Computed values

Crystal & Space group & Case & Method & Remark & Result \\
\hline
HfZrO4 & Cmmm & Au on Zr's site, with the pure elements as reservoirs & r2SCAN with HSE06 band edges & not checked against measurements & formation energy with Fermi level in mid gap 11.58 eV; most stable charge with Fermi level in mid gap -1 e \\
reaction Ni(tmeda)Cl* + AlH(CH3)2Cl* → NiH(tmeda)Cl* + Al(CH3)2Cl* on Al/Ni-terminated NiAl(110) & - & tmeda: tetramethylethylenediamine & optB88-vdW//rev-vdW-DF2 & this method puts whole depositions too far uphill & reaction energy (each species adsorbed separately) -0.71 eV \\
pristine Ru(0001) & - & reaction Ru(tmm)(CO)3 → C7H5O3Ru* + H* (by C-H scission; Ru(tmm)(CO)3 = tricarbonyl(trimethylenemethane)ruthenium) at a full inhibitor layer of 1,2,4-triazole (bound by triazole → C2H3N3*; 3.8 per nm²), less one molecule per cell,, 1.57 nm² supercell & r2SCAN+rVV10 & the inhibitors move aside, over an unknown barrier & reacting C-H distance at the transition state 1.61 Å; reacting H-Ru distance at the transition state 1.62 Å; reacting C-Ru distance at the transition state 2.10 Å \\
diamond cubic Si & Fd-3m & S on Si's site next to Se on Si's site, charge +2, atom: Si with 1 S at 2.28 Å and 3 Si at 2.33 to 2.37 Å, 2.3 Å from the defect & PBEsol ΔSCF on r2SCAN geometries & such values missed their lab check; one k-point can split like atoms by about 0.3 eV; the frozen core may make Si's shifts 10 to 20% too large; less sure, as charge may have moved towards the hole & core-level Si 2p binding-energy shift (relative to the perfect crystal) 1.28 eV \\
CH₃CH₂I adsorbed on (CH₃)₃CN-precovered Mo(110) with 2.9 (CH₃)₃CN per nm² & - & surface cell area 1.75 nm² & rev-vdW-DF2 & - & shortest bond from adsorbate I to surface Mo 2.85 Å; longest C-H bond length within the adsorbate 1.11 Å; C-C bond length within the adsorbate 1.50 Å; C-I bond length within the adsorbate 2.44 Å \\
dehydrated amorphous SiO₂ with strained, exposed Si sites and 1.4 free OH/nm² & - & Si atom (bonded to O and 3 C) of intact adsorbed SiMe3(OEt), surface coverage 0.69 nm⁻² & r2SCAN+rVV10 & one small patch, and a learned potential made the glass; the surface is metastable, as it has a lower form & bond length Si-O 1.75 Å; shortest bond length Si-C 1.84 Å; longest bond length Si-C 1.86 Å; height above the adsorbate-free surface's top heavy atom 1.3 Å \\
zinc-blende Si₀.₅Ge₀.₅ & F4̄3m & Cu in an interstitial position, an ordered alloy, charge 0, spin 1/2, about Td symmetry, nucleus: Cu with 4 Si at 2.45 Å and 6 Ge at 2.80 to 2.81 Å, part of the defect and with the most spin & PBEsol on HSE06 geometries & probably depends on the cell's size & net spin on the atom (in its Voronoi cell) 0.113 electrons \\
alpha-germanium monotelluride & R3m & Co in an interstitial position & DFT-HSE06 & a lower state may be missing; a further charge may be stable; this method missed its lab check & highest stable charge 1 e; lowest stable charge 0.00 e \\
the gas-phase ion-pair formation e⁻ + GeCl3(dmae) → GeCl2(dmae)⁺ + Cl⁻ + e⁻ & - & dmae: 2-dimethylaminoethoxo & ωB97M-V//ωB97X-D3(BJ) & not checked against measurements & thermochemical threshold energy at 0 K 5.84 eV \\
amorphous Ga-Zn-O with Ga:Zn = 1:5 & - & Zn atom (neighbours O at 1.90, 1.94, 2.04 and 2.16 Å; nearest metal Zn at 3.15 Å; 5.84 Å from the defect) at an O vacancy holding one H (charge 0; as H on metal; the missing O was bonded to 5 Zn; nearest metals Zn at 2.0 Å, Zn at 2.2 Å, Zn at 2.2 Å, Zn at 2.4 Å and Zn at 2.4 Å) & DFT-r2SCAN & not checked against measurements; a learned potential made the glass; it may ionize in a larger cell; the isotropic part lacks core polarization; this form is never the stable one in HSE06 & isotropic ⁶⁷Zn hyperfine coupling 23.8 MHz; principal ⁶⁷Zn hyperfine value (smallest in size) 23.1 MHz; principal ⁶⁷Zn hyperfine value (middle in size) 23.4 MHz; principal ⁶⁷Zn hyperfine value (largest in size) 24.8 MHz \\
gaseous AsH(NHMe)2⁺ & - & doublet, cation of: bis(methylamino)arsine & ωB97X-D3(BJ) & - & lowest Hirshfeld spin population on one methylamido ligand 0.07; highest Hirshfeld spin population on one methylamido ligand 0.61 \\
molybdenum disilicide (MoSi₂) & I4/mmm & C11b structure, equibiaxial tension in the (001) plane, out-of-plane stress relaxed & RPBE & - & mean in-plane true stress (at 0.8% biaxial strain) 3.54 GPa; mean in-plane true stress (at 2% biaxial strain) 8.43 GPa; mean in-plane true stress (at 4% biaxial strain) 15.4 GPa; mean in-plane true stress (at 6% biaxial strain) 21.0 GPa; mean in-plane true stress (at 8% biaxial strain) 25.3 GPa; mean in-plane true stress (at 10% biaxial strain) 28.4 GPa \\